Simulation summary

Ge diffusion along the coincidence interface of Ir(111) with O-terminated α-quartz SiO$_2$(0001), 13:4 lattice match, 13.9° rotation, strains of -0.4% and -0.4% in SiO$_2$; PBEsol (remark: the same calculation in r2SCAN missed its lab check; an idealized interface; metastable, as the host can rebuild around the defect); migration barrier of the Ge interstitial or interstitialcy (along [-101]): 1.43 eV; migration barrier of the Ge interstitial or interstitialcy (along [1-21]): 1.43 eV